C2Cl16Si6 (space group P-1) (at 3 GPa) was studied in r²SCAN+D3(BJ), where its average electron effective mass equals 1.02 m_0.
Within vdW-DF2, F (space group R-3m) is found to have an average electron effective mass of 1.50 m_0.
Within DFT (r2SCAN), Cs2Ag2ZrSe4 (space group C2) is found to have an average electron effective mass of 1.74 m_0.
Within vdW-DF, LaScAl2O6 (space group Imm2) (+1.6% biaxial strain in the (001) plane) is found to have an average electron effective mass of 1.75 m_0.
defect chalcopyrite mercury selenogallate (+3% uniaxial strain along [001], other dimensions held) was studied in AM05, where its average electron effective mass equals 0.11 m_0.
Sc3Y2Al2N7 (space group R3m) was studied in r²SCAN+D3(BJ)-ATM, where its average electron effective mass equals 0.31 m_0.
KRhSe2 (space group R-3m) (+2% uniaxial strain along [0001], other dimensions held) was studied in DFT (r2SCAN), where its average electron effective mass equals 0.33 m_0.
SrAl2ZrO6 (space group R32) was studied in r²SCAN+rVV10, where its average electron effective mass equals 1.40 m_0.
Within PBEsol+D3(BJ), SnZn3S2Se2 (space group Cmm2) (remark: doubtful: it relaxed to a cell whose proportions differ from the given one's by over 8%) is found to have an average electron effective mass of 0.23 m_0.
C34H44 (space group P-1) was studied in vdW-DF2, where its average electron effective mass equals 4.80 m_0.
ZrPtPb (space group F-43m) was studied in DFT-PBEsol, where its average electron effective mass equals 0.78 m_0.
ZrSn2S2Se4 (space group Cm) was studied in DFT (LDA) (remark: doubtful: the gap is so narrow that the bands may be inverted), where its average electron effective mass equals 0.95 m_0.
Within TASK, P4SeO7 (space group P-1) (at 4 GPa) is found to have an average electron effective mass of 0.85 m_0.
Within PBEsol+D3, sulphur (space group P-1) is found to have an average electron effective mass of 1.04 m_0.
Ga5Al2Sb7 (space group I-4m2) (+1.2% uniaxial strain along [001]) was studied in DFT (r2SCAN), where its average electron effective mass equals 0.04 m_0.
Within AM05, Rb2SBr4 (space group I4/mmm) is found to have an average electron effective mass of 0.77 m_0.